First-principles data

According to r2SCAN with HSE06 band edges, a Li-on-Al antisite defect in LiAlSi2O6 (C2/c) (remark: further charges may be stable) has a number of singly occupied orbitals in the 0 charge state of 0.00, a number of singly occupied orbitals in the -1 charge state of 1 and a number of singly occupied orbitals in the -2 charge state of 0.00. According to r2SCAN with HSE06 band edges, a Zn interstitial in Mg2ZnO3 (Cmc21) (remark: further charges may be stable) has a number of singly occupied orbitals in the +2 charge state of 0.00 and a number of singly occupied orbitals in the +1 charge state of 1.